Computed values

r2SCAN+rVV10 gives a surface Si atom (bonded to 3 N, and to N of the adsorbate; 1.3 Å below the adsorbate-free surface's top heavy atom) beside intact adsorbed Hf(NMe2)4 on amorphous Si₃N₄ bearing 4.3 NH₂ groups and 4.3 NH groups per square nanometer (coverage 0.86 × 10¹⁴ cm⁻²) (remark: one small patch, and a learned potential made the glass; the surface is metastable, as it has a lower form; a bond of the surface opens) a minimum Si–N bond length of 1.70 angstrom, a d_max(Si–N) of 1.76 angstrom and a Si(surface)-N(adsorbate) bond distance of 1.83 angstrom.